First-principles data

We ran HSE on sodium thallide (NaTl) (Cmcm) (r²SCAN geometry, cell setting with c < b < a) and found that its product ρλ of resistivity and mean free path (constant mean free path, along a) is 30.5 ×10⁻¹⁶ Ω m², its product ρλ of resistivity and mean free path (constant mean free path, along b) is 12.8 ×10⁻¹⁶ Ω m², its product ρλ of resistivity and mean free path (constant mean free path, along c) is 14.1 ×10⁻¹⁶ Ω m² and its product ρλ of resistivity and mean free path (constant mean free path, from the conductivity's mean over directions) is 16.5 ×10⁻¹⁶ Ω m².
When tricarbonyl(trimethylenemethane)ruthenium adsorbed on a full inhibitor layer of butanethiol (bound by BuSH → C4H9* + S* + ½ H2; 2.7 per nm²) on bare W(110) (1.48 nm² cell) is calculated with r²SCAN+rVV10 (remark: not checked against measurements), the molecular adsorption energy (negative if bound) is -0.60 eV.